Formula	Symmetry	System	Method	Remark	r_min(Rh–P), charge state q = 0 [Å]	Magnitude of the Rh displacement from its lattice site for defect charge 0 [Å]	r_min(Rh–P), charge state q = -1 [Å]	Magnitude of the Rh displacement from its lattice site for defect charge -1 [Å]	r_min(Rh–P), charge state q = -2 [Å]	Magnitude of the Rh displacement from its lattice site for defect charge -2 [Å]
AlInP2	No. 115	point defect Rh_In	r²SCAN	this charge state isn't settled	2.32	0.03	2.31	0.03	2.34	0.03